DFT results

[r2SCAN+rVV10] Bi(0001) on YF3(010) (β-YF3 structure): spacing = 3.03 Å
[r2SCAN+rVV10] Ag(111)/Na2O(111) interface: spacing = 2.88 Å
[r2SCAN+rVV10] Pd(111)/Sc2O3(110) interface: spacing = 1.96 Å
[r2SCAN+rVV10] In(101) on BeO(11−20) (wurtzite structure): spacing = 3.12 Å
[r2SCAN+rVV10] Ir(111)/ZnTiO3(10−14) interface: spacing = 1.58 Å
[r2SCAN+rVV10] Co(0001)/NaCl(110) interface: spacing = 2.43 Å
[r2SCAN+rVV10] Mo(110)/CaO(001) interface: spacing = 2.52 Å
[r2SCAN+rVV10] Pt(111)/Si-ended La2SiO5(010) interface: spacing = 2.04 Å
[r2SCAN+rVV10] TiN(001) on ZrO2(100) (polar orthorhombic hafnia structure): spacing = 1.88 Å
[r2SCAN+rVV10] Pd(111)/KTaO3(110) interface: spacing = 1.92 Å
[r2SCAN+rVV10] AgMg(110) on Sc2O3(110) (bixbyite structure): spacing = 2.13 Å
[r2SCAN+rVV10] Ir(111)/La2O3(0001) interface: spacing = 2.26 Å